We ran PBEsol on r²SCAN geometries on one impact of a neutral 25 eV Ar atom on initially bare monoclinic HfO2(-111), after adding 10.7 HCl per nm² (incident along the normal, on a line that passes 1.65 Å from Cl 1.4 Å below the top and 0.67 Å from H 4.0 Å below the top, slab at 0 K) (remark: not checked against measurements; a longer run might end differently; one trajectory, not a mean) and found that its post-impact energy of the relaxed slab and all species leaving it, kinetic energy excluded, with respect to the original slab and the isolated projectile is 2.21 eV.
When one impact of a neutral 50 eV Ar atom on (111) face of silicon with one hydrogen atom bonded to each outermost atom (0° incidence (along the normal), aimed 0.1 Å from the top Si atom, passing an H 1.5 Å above the top at 0.10 Å and an Si at the top at 0.10 Å, slab temperature 0 K) is calculated with RPBE on r²SCAN geometries (remark: not checked against measurements; the slab is thin for this impact; one trajectory, not a mean), the post-impact energy of the relaxed slab and all species leaving it, kinetic energy excluded, with respect to the original slab and the isolated projectile is 9.06 eV.